When the reaction SiBr3N(CH3)2* → SiBr2N(CH3)2* + Br* on Si-terminated ZrSi2(021) (axes c < a < b) is calculated with r2SCAN+rVV10//rev-vdW-DF2 (remark: not checked against measurements), the energy of reaction with all species adsorbed separately is -1.71 eV.
We ran rev-vdW-DF2 on the band of the Al-O stretch of OH bonded to two Al (one mode per cell) at the reacting site after the step O-H* + O-SiMe2(NMe2)* → (O)2SiMe2* + HNMe2 (earlier: SiMe2(NMe2)2 binds at O-H and loses NMe2 as HNMe2) on hydroxylated α-Al2O3(0001) (15.3 bridging OH/nm²) (1.4 nm² surface cell) (remark: not checked against measurements; the product may have lower forms; less sure, as it couples to atoms that were held) and found that its infrared intensity per cell for polarization perpendicular to the surface is 17 km/mol.
When Mn on B's site in BN (space group F-43m) (net spin 4 μB at charge 0 and 5 μB at charge -1) is calculated with DD-r2SCAN + one-dimensional multiphonon theory with HSE06 coupling (remark: from an extrapolated curve; other routes probably dominate; such values missed their lab check badly, and real capture can be far faster), the σ_p(T = 300 K) for direct multiphonon capture of a hole at a defect of charge -1 is 2.2e-24 cm².
When the reaction Zr-O + CH3OH → Zr-OCH3 + H-O of one molecule with one Zr-O bond in non-crystalline ZrO2 (single reaction site picked for a low TS: breaking bond 2.02 Å, first shell of attacked Zr 6 O, first shell of leaving O 3 Zr, angles to the bond at leaving atom 130° and 132°) is calculated with r2SCAN+rVV10 (remark: barely checked against measurements; a learned potential made the glass; other bonds change too; probably about 0.2 eV too low, to judge by coupled cluster on molecules; the search is unsure in glasses with a metal; the attacked bond doesn't fully break), the transition-state energy relative to the gas-phase molecule and pristine glass is 1.01 eV and the barrier to reaction from the molecule's energetically most favourable state beside the bond is 0.74 eV.
When a Si dangling bond (backed by two Si and one Ge, a model of the Pb1 centre) near the interface of SiO2 on Si0.75Ge0.25(001) strained to the silicon lattice (1.0 Å into the Si0.75Ge0.25 from interface 1, total charge 0, reaction: Si• + H2S → Si-SH + H) is calculated with RPBE (remark: one path at one site in one model; an end point may not be fully relaxed; not checked against measurements), the relative energy of the initial state (zero: separated neutral dangling bond and H2S gas molecule) is 0.87 eV and the apparent activation energy relative to the separated neutral dangling bond and gas-phase H2S is 2.72 eV.
We ran a collision-limit estimate on PBE0-D3(BJ) on the gas-phase reaction Fe(CO)4(CNMe) → Fe(CO)3(CNMe) + CO (CNMe: methyl isocyanide) (remark: not checked against measurements; a ground state's spin is unsure) and found that its log₁₀ of the upper-bound high-pressure-limit rate coefficient in s⁻¹ at 200 °C is 2.3, its log₁₀ of the upper-bound high-pressure-limit rate coefficient in s⁻¹ at 300 °C is 5.4 and its log₁₀ of the upper-bound high-pressure-limit rate coefficient in s⁻¹ at 400 °C is 7.5.
When Zr on Si's site next to interstitial O in α-quartz SiO2 (space group P3221) (in its lowest form at each charge) is calculated with DD-r2SCAN (remark: the supercell may bias an open shell's anisotropy; not checked against measurements), the lowest of the three principal elastic dipole components, charge -1, Fermi level pinned to the VBM (positive = lattice dilation) is 1.6 eV, the middle eigenvalue of the elastic dipole tensor, charge state -1, E_F at the valence band maximum (positive for lattice expansion) is 8.5 eV and the P_1 in the -1 charge state for E_F = E_v (elastic dipole principal values ordered P_1 ≥ P_2 ≥ P_3, positive for dilatation of the crystal) is 12.0 eV.
When rutile-structured TiO2 with O-site S substitution (1 in 16 f.u.) (stress-free, space group Fmm2, the ideal rutile cell's axes a ≤ b) is calculated with PBEsol (remark: not checked against measurements; the rutile cell can't hold a distortion that may lower it), the cell parameter a is 4.649 Å, the b-axis length is 4.649 Å, the cell length c is 2.952 Å, the cell volume divided by the number of formula units is 31.90 Å^3 and the largest absolute difference between a cell angle and 90° is 1.9 deg.
When the reaction Si2H6* → SiH3SiH2* + H* on Si-terminated tetragonal WSi2(112) precovered with 8.0 Cl per nm² (1.24 nm² cell) is calculated with optB88-vdW//rev-vdW-DF2 (remark: the same calculation in rev-vdW-DF2 missed its lab check on clean surfaces' barriers; the surface itself rearranges; the layer has a lower arrangement that the search missed; the saddle has no imaginary mode on a rigid slab; may include a further rebuilding of the surface), the activation energy from the adsorbed reactant is 0.88 eV.
When an Ag interstitial (Ag_i) in normal spinel magnesium aluminate is calculated with G0W0@r2SCAN + r2SCAN relaxation energies (remark: a lower state may be missing; less sure for a partly filled d or f shell; the host's gap may be too narrow; not converged with the cell's size; not checked against measurements), the (2+/1+) level relative to the valence band maximum is 1.92 eV and the (1+/1-) level relative to the valence band maximum is 7.37 eV.
We ran PBE0-D3(BJ)//ωB97X-D3(BJ) on the reaction BBr3(g) + SiH2Cl2(g) → BBr2SiHCl2(g) + HBr(g) (remark: not checked against measurements) and found that its molar reaction enthalpy Δ_rH at T = 298 K is 69.3 kJ mol⁻¹.
When an O atom (bonded to 3 In and 1 Ga; 3.06 Å from the defect) at interstitial H (charge +1; as a hydroxyl; nearest metals Ga at 2.4 Å, In at 2.6 Å, In at 2.7 Å, In at 3.4 Å and In at 3.6 Å) in amorphous In-Ga oxide (In:Ga = 3:1) is calculated with r2SCAN (remark: not checked against measurements; a learned potential made the glass; without the cell's charged background, about 0.2 eV higher per unit of positive charge; with the core hole its sign may differ), the O 1s XPS binding energy shift (initial-state approximation) referenced to the mean of all O sites in the defect-free film is 0.91 eV and the initial-state ΔBE(O 1s) vs. the same atom without the defect is 0.17 eV.
When HBr adsorbed on bare anatase TiO2(001) (coverage 0.78 per nm², intact) is calculated with RPBE-D3//r2SCAN+rVV10 (remark: not checked against measurements; the real surface's reconstruction is left out; the surface is metastable, as it has a lower form; at best metastable, as a reacted form is lower in r2SCAN+rVV10; a bond of the surface opens), the adsorption energy E_ads (negative = exothermic) is -0.44 eV.
We ran rev-vdW-DF2 on Rh(EtCp)(CO)2 adsorbed on Rh(111) precovered with 10.2 O per nm² (supercell area of 1.57 nm²) and found that its adsorbate net charge from Bader charge analysis is 0.37 e, its Δφ on adsorption is -1.35 eV and its largest harmonic frequency of the adsorbed species is 3188 cm^-1.
When an O atom (neighbours Ga at 1.84 Å (which has 3 O), Ga at 1.85 Å (5 O), In at 2.24 Å (6 O); 3.25 Å from the defect) at an O vacancy holding one H (charge -1; as H on metal; the missing O was bonded to 2 Ga and 2 Zn; nearest metals Ga at 1.6 Å, Zn at 1.7 Å, Zn at 2.0 Å, Ga at 2.5 Å and Zn at 3.4 Å) in InGaZnO4 quenched into the amorphous state at 3 K ps⁻¹ is calculated with r2SCAN ΔSCF (remark: not checked against measurements; a learned potential made the glass; it may ionize in a larger cell; metals trap two of the electrons, and in HSE06 such forms are almost never as stable as charge +1; without the cell's charged background, about 0.2 eV higher per unit of positive charge), the O 1s XPS binding energy shift vs. the mean over O atoms in the defect-free film is -0.78 eV.
We ran HISS on oxygen interstitial close to the amorphous Al2O3/amorphous InGa3Zn2O8 interface (2.2 Å into the amorphous InGa3Zn2O8 from interface 1, bonded to 1 Al + 1 In + 1 Zn at charge +2, bonded to 2 Al + 1 Ga + 1 Zn at charge -2, Fermi level at the VBM of amorphous InGa3Zn2O8, against O2 molecules) (remark: one site in one model; the defect moves or rebonds away from this site; its depth differs with its charge; not checked against measurements) and found that its formation energy of the -2 charge state is 5.99 eV.